{"formula": "C10H10N4", "sg": "P-1, No. 2", "xc": "r2SCAN+rVV10", "hole mass (at 23° from the normal to the ac plane) [m_e]": 10, "hole mass (at 17° from [011]) [m_e]": 16, "hole mass (at 25° from a) [m_e]": 30}
{"formula": "TlCuThTe3", "sg": "Cmcm, No. 63", "xc": "r2SCAN+rVV10", "hole mass (along a) [m_e]": 0.66, "hole mass (along b) [m_e]": 0.70, "hole mass (along c) [m_e]": 2.6}